According to r²SCAN+rVV10, Al4SnSb2Te (I-4, #82) has a mass per unit volume of 4.19 g cm⁻³, a ΔE vs. competing phases of 46 meV/atom and a cohesive energy (E_coh) of 3.50 eV/atom.
According to derived from HSE06, and from the study of doping limits (r²SCAN, against HSE06's band edges), CuInSiS4 (I-4, #82) has a width of the Fermi-level window between the doping limits of 1.61 eV.
According to HSE06, TlBO3 (R-3c, #167) has a calculated smallest direct gap of 2.87 eV and a calculated Eg (with SOC) of 2.31 eV.
According to r²SCAN+U, aluminum molybdenum oxide (AlMoO3) (R-3, #148) has a Js of 0.00 T and an E(lowest non-FM order) − E(FM) of -463 meV per magnetic atom.